First-principles data

monoclinic NiV3Y2 (space group C2) was studied in DFT-r2SCAN, where its elastic shear modulus equals 17 GPa and its E equals 46 GPa. Within r2SCAN+rVV10, cubic BiMoO3 (space group Fd-3m) is found to have a ΔH_f of -1.63 eV atom⁻¹. Within DFT-r2SCAN, cubic GaMn4V3 (space group Im-3m) is found to have a magnetic moment per atom of 0.50 Bohr magnetons per atom. Within DFT-r2SCAN, tetragonal Ga2N4W (space group P4_122) is found to have an atomic volume of 10.9 Å^3/atom. Within DFT-r2SCAN, orthorhombic FLaNaO5V2 (space group Pmma) is found to have an atomic volume of 11.4 Å^3/atom. GdO3Ru perovskite was studied in DFT-r2SCAN, where its largest altermagnetic splitting between spin-up and spin-down bands equals 0.14 eV, its average altermagnetic (AM) splitting of opposite-spin bands equals 0.016 eV and its energy of the lowest non-altermagnetic order relative to the lowest altermagnetic order equals 0.0 meV per magnetic atom. monoclinic CuO4Rb2V (space group C2/m) was studied in DFT-r2SCAN, where its calculated density equals 3.77 g/cm³, its signed distance to the hull of all other phases (positive above) equals 28 meV per atom and its energy of cohesion equals 4.75 eV atom⁻¹. orthorhombic Bi2O6Sn (space group Pna2_1) was studied in DFT-r2SCAN, where its elastic shear modulus equals 62 GPa and its E equals 158 GPa. Within DFT-r2SCAN, tetragonal H6Pd2Sc5 (space group I4/mmm) is found to have a magnetic moment per atom of 0.00 Bohr magnetons per atom. Within r2SCAN+rVV10, hexagonal Bi3CaLi3Sr2 (space group P6_3/mcm) is found to have a calculated density of 5.68 g/cm³, a signed distance to the hull of all other phases (positive above) of 25 meV per atom and an energy of cohesion of 3.04 eV atom⁻¹. TaFe2Rh (space group P3m1) was studied in DFT-r2SCAN, where its atomic volume equals 14.0 Å^3/atom. tetragonal O4Sr2V (space group I4/mmm) was studied in r2SCAN+U, where its elastic shear modulus equals 78 GPa and its E equals 196 GPa.